## Sr-Pt-Al compound Sr2PtAl (space group R3m, no. 160), neutral Sr_i, 28-atom supercell
HISS results
density of states within about 0.4 eV of the Fermi energy: 0.656 states/eV per atom

## Ca-Mg-La-Ag compound CaMgLaAg (space group P4mm, no. 99)
LDA results
density of states within about 0.4 eV of the Fermi energy: 0.846 states/eV per atom

## Ta5Cr (space group Cmmm), neutral Ta vacancy (site 3 of 3), 24-atom cell
HSE06 results
density of states within about 0.4 eV of the Fermi energy: 0.901 states/eV per atom

## La-Rh-Zn compound La2Rh3Zn (space group R-3m, no. 166), In_Zn, 1-in-4 replacement
mTASK results
density of states within about 0.4 eV of the Fermi energy: 0.413 states/eV per atom